r2SCAN+rVV10 gives ethanethiol adsorbed on methyl-terminated amorphous SiO₂ with residual OH (2.8 Si-CH₃ and 1.4 OH per nm²), a model of SiOCH (1.45 nm² cell) (remark: not checked against measurements; one patch of a glass that a learned potential made; the slab may have a lower form) an energy of molecular adsorption, with negative values meaning bound of -0.62 eV.